First-principles data

At the r²SCAN molecular dynamics level, one impact of a neutral 15 eV Ar atom on bare amorphous InGaZnO4 (incident along the normal, aimed at a point 0.1 Å from the highest In atom, on a line that passes 1.69 Å from O at the top and 0.10 Å from In 1.2 Å below the top, slab at 0 K) (remark: one trajectory, not a mean; a learned potential made the glass) shows a kinetic energy of the retained atoms at the end of the 218 fs run of 3.57 eV, a change in potential energy ΔU at the end of the trajectory, t = 218 fs of 5.20 eV and an energy dissipated by the damping representing the surrounding solid by the end of the 218 fs run of 0.56 eV. At the r²SCAN molecular dynamics level, one impact of a neutral 5 eV F atom on Br-Si(100)(2×1) with one Si-Br bond on each dimer atom (incident along the normal, aimed at a point 0.1 Å from the highest Si atom, on a line that passes 0.77 Å from Br 2.1 Å above the top and 0.10 Å from Si at the top, slab at 0 K) (remark: one trajectory, not a mean) shows a kinetic energy of the retained atoms at the end of the 541 fs run of 1.53 eV, a change in potential energy ΔU at the end of the trajectory, t = 541 fs of 0.69 eV and an energy dissipated by the damping representing the surrounding solid by the end of the 541 fs run of 0.37 eV. At the r²SCAN molecular dynamics level, one impact of a neutral 25 eV Ar atom on β-Si₃N₄(0001) (6.0 NH₂/nm², 6.0 NH/nm²) after adding 2.7 HCl/nm² (incident along the normal, on a line that passes 1.67 Å from Cl 1.9 Å above the top and 1.51 Å from H 0.5 Å above the top, slab at 0 K) (remark: one trajectory, not a mean) shows a kinetic energy of the retained atoms at the end of the 366 fs run of 4.49 eV, a change in potential energy ΔU at the end of the trajectory, t = 366 fs of 4.92 eV and an energy dissipated by the damping representing the surrounding solid by the end of the 366 fs run of 10.27 eV. According to r²SCAN molecular dynamics, one impact of a neutral 5 eV H atom on clean (0001) surface of ruthenium (incident along the normal, on a line that passes 0.77 Å from Ru at the top and 1.30 Å from Ru 2.0 Å below the top, slab at 0 K) (remark: the error in the total energy is over a tenth of the energy lost; one trajectory, not a mean; leaves out the loss to the electrons, which may be larger) has a kinetic energy of the retained atoms at the end of the 93 fs run of 0.06 eV, a change in potential energy ΔU at the end of the trajectory, t = 93 fs of 0.06 eV and an energy dissipated by the damping representing the surrounding solid by the end of the 93 fs run of 0.00 eV.